First-principles data

formula & case & theory & remark & initial-state Zn 1s binding-energy shift (relative to its element's mean in the defect-free film) [eV] & initial-state Zn 1s binding-energy shift (relative to the same atom without the defect) [eV] \\
\hline
InGaZnO$_4$ with an amorphous structure & Zn atom (bonded to 5 O; to 4 O without the defect; 3.41 Å from the defect) at an O vacancy (charge +2; the missing O was bonded to 2 In and 2 Zn; nearest metals Zn at 2.2 Å, In at 2.3 Å, In at 2.4 Å, Zn at 2.5 Å and Zn at 3.4 Å) & DFT (r2SCAN) & not checked against measurements; a learned potential made the glass; without the cell's charged background, about 0.2 eV higher per unit of positive charge; with the core hole its sign may differ & -0.03 & 0.25 \\
amorphous In-Ga-Zn-O (In:Ga:Zn = 1:1:4) & Zn atom (bonded to 4 O; 3.90 Å from the defect) at an O vacancy (charge 0; the missing O was bonded to 2 In and 2 Zn; nearest metals In at 1.8 Å, In at 2.2 Å, Zn at 2.4 Å, Zn at 3.0 Å and Zn at 3.4 Å) & DFT (r2SCAN) & not checked against measurements; a learned potential made the glass; it may ionize in a larger cell; with the core hole its sign may differ & 0.21 & 0.11 \\